Computed values

formula & system & theory & remark & D(0 K) [eV] \\
\hline
gas-phase dissociation TeH(iPr)⁺ → Te(iPr)⁺ + H & - & ωB97M-V//ωB97X-D3(BJ) & not checked against measurements & 2.71 \\
reaction AlH⁺(g) → Al⁺(g) + H(g) & - & ωB97M-V//ωB97X-D3(BJ) & not checked against measurements & 0.57 \\
dissociation of gaseous HfHF3⁺ into HfHF2 and F⁺ & - & ωB97M-V//ωB97X-D3(BJ) & not checked against measurements & 13.41 \\
the gas-phase dissociation LuO⁺ → Lu⁺ + O & - & ωB97M-V//ωB97X-D3(BJ) & not checked against measurements & 5.03 \\
the gas-phase dissociation n-C3F7I⁺ → C2F5⁺ + CF2I & parent molecule: heptafluoro-1-iodopropane & ωB97M-V//ωB97X-D3(BJ) & not checked against measurements & 2.84 \\
unimolecular decomposition IrOBr2⁻ → Br⁻ + IrOBr in vacuum & - & ωB97M-V//ωB97X-D3(BJ) & not checked against measurements & 2.23 \\
gas-phase dissociation SiF2(OMe)⁺ → SiF2 + OCH3⁺ (rearranged) & - & ωB97M-V//ωB97X-D3(BJ) & not checked against measurements & 2.03 \\
gas-phase dissociation MnMe(CO)⁻ → MnMe⁻ + CO & - & ωB97M-V//ωB97X-D3(BJ) & not checked against measurements; spin-contaminated & 0.53 \\
gas-phase dissociation Zr(OMe)⁺ → Zr⁺ + OCH3 & - & ωB97M-V//ωB97X-D3(BJ) & not checked against measurements; an atom's spin-orbit lowering may be too small & 5.28 \\
the gas-phase dissociation GeH2(iPr)⁻ → GeH2 + iPr⁻ & - & ωB97M-V//ωB97X-D3(BJ) & not checked against measurements & 3.61 \\
the gas-phase dissociation PH(tBu)⁻ → P(tBu) + H⁻ & - & ωB97M-V//ωB97X-D3(BJ) & not checked against measurements & 3.62 \\
the gas-phase dissociation Se(SiH3)Cl⁻ → SeCl⁻ + SiH3 & - & ωB97M-V//ωB97X-D3(BJ) & not checked against measurements & 2.55 \\